Simulation summary

* ZnIn₄P₄S (R3m): r2SCAN+rVV10 mass density 4.63 g/cc, energy above the convex hull of competing phases 38 meV atom⁻¹, E_coh per atom 3.39 eV/atom
* Ca₁₆Al₂₄Cr₃WO₆₄ (I4̄): r2SCAN mass density 2.74 g/cc, energy above the convex hull of competing phases 26 meV atom⁻¹, E_coh per atom 6.10 eV/atom
* Sc5GeTe4 (I4/m): r2SCAN mass density 5.42 g/cc, energy above the convex hull of competing phases 26 meV atom⁻¹, E_coh per atom 4.58 eV/atom, density of states at the Fermi level 0.64 per eV per atom
* NiFeV4O12 (C2/m): r2SCAN mass density 4.24 g/cc, energy above the convex hull of competing phases 32 meV atom⁻¹, E_coh per atom 5.71 eV/atom
* Fe₂Pd₅ (I4/mmm): r2SCAN mass density 10.71 g/cc, energy above the convex hull of competing phases 12 meV atom⁻¹, E_coh per atom 4.41 eV/atom, density of states at the Fermi level 0.58 per eV per atom
* Hf3BSe3 (P21/m): r2SCAN mass density 9.23 g/cc, energy above the convex hull of competing phases 3 meV atom⁻¹, E_coh per atom 6.04 eV/atom, density of states at the Fermi level 0.21 per eV per atom
* CsGaBi (P4/nmm): r2SCAN+rVV10 mass density 6.06 g/cc, energy above the convex hull of competing phases 48 meV atom⁻¹, E_coh per atom 2.48 eV/atom, density of states at the Fermi level 0.29 per eV per atom
* In17Al18BP36 (Pm): r2SCANh mass density 3.67 g/cc, energy above the convex hull of competing phases 38 meV atom⁻¹
* SrPd2Pt3 (P6/mmm): r2SCAN mass density 13.24 g/cc, energy above the convex hull of competing phases -12 meV atom⁻¹, E_coh per atom 5.07 eV/atom, density of states at the Fermi level 0.59 per eV per atom
* Sr₃Sn₄Bi (I4/mcm): r2SCAN+rVV10 mass density 6.16 g/cc, energy above the convex hull of competing phases -1 meV atom⁻¹, E_coh per atom 3.51 eV/atom, density of states at the Fermi level 0.53 per eV per atom
* Zn₃Ni₃₆MnO₄₀ (P1̄): HSE06 mass density 6.78 g/cc, energy above the convex hull of competing phases 14 meV atom⁻¹
* YZr₃N₄ (R3̄m): r2SCAN mass density 6.91 g/cc, energy above the convex hull of competing phases 13 meV atom⁻¹, density of states at the Fermi level 0.29 per eV per atom
* Y₆Bi₁₇FeO₃₆ (P1): r2SCAN mass density 7.64 g/cc, energy above the convex hull of competing phases 84 meV atom⁻¹, E_coh per atom 4.72 eV/atom
* Lu₂NiIn₂Sn₄ (Cmmm): r2SCAN mass density 8.84 g/cc, energy above the convex hull of competing phases 20 meV atom⁻¹, E_coh per atom 3.85 eV/atom, density of states at the Fermi level 0.41 per eV per atom
* Lu12Ta3WO28 (P1): r2SCAN mass density 9.73 g/cc, energy above the convex hull of competing phases 30 meV atom⁻¹, E_coh per atom 7.30 eV/atom
* Ba₂ZnV₂O₈ (P2₁/c): r2SCAN mass density 4.79 g/cc, energy above the convex hull of competing phases -6 meV atom⁻¹, E_coh per atom 5.73 eV/atom
* chromium monoboride (CrB) (Cmcm), without spin polarization: r2SCAN mass density 6.35 g/cc, E_coh per atom 5.25 eV/atom, density of states at the Fermi level 0.61 per eV per atom; vs measured: CrB (orthorhombic, Cmcm): density = 6.1 g/cm³ (298 K)
* BiSc3S6 (P21/m): r2SCAN mass density 4.24 g/cc, energy above the convex hull of competing phases 47 meV atom⁻¹, E_coh per atom 4.92 eV/atom
* Hf₅ZrN₃ (C2/m): r2SCAN mass density 12.22 g/cc, energy above the convex hull of competing phases 12 meV atom⁻¹, E_coh per atom 7.12 eV/atom, density of states at the Fermi level 0.41 per eV per atom
* Ta₄Al₂C (Fd3̄m): r2SCAN mass density 12.43 g/cc, energy above the convex hull of competing phases 58 meV atom⁻¹, E_coh per atom 7.09 eV/atom, density of states at the Fermi level 0.32 per eV per atom
* CsBi2Br7 (P-1): r2SCAN+rVV10 mass density 5.15 g/cc, energy above the convex hull of competing phases 0 meV atom⁻¹, E_coh per atom 2.72 eV/atom
* Sc₂BiO (P4/nmm): r2SCAN+rVV10 mass density 7.05 g/cc, energy above the convex hull of competing phases 39 meV atom⁻¹, E_coh per atom 5.51 eV/atom, density of states at the Fermi level 0.45 per eV per atom
* Cu₂ZrSe₃ (C2/m): r2SCAN mass density 5.93 g/cc, energy above the convex hull of competing phases -20 meV atom⁻¹, E_coh per atom 4.40 eV/atom
* barium chromate(V) (Ba₃Cr₂O₈) (R3̄m): r2SCAN+rVV10 mass density 5.34 g/cc, energy above the convex hull of competing phases -40 meV atom⁻¹, E_coh per atom 5.63 eV/atom; vs measured: density = 5.25 g/cm³ (hexagonal, 298 K)